Task: estimate the DFT-PBEsol result for WRu2Al (space group Fm-3m).
Answer: Poisson's ratio (Hill average) 0.403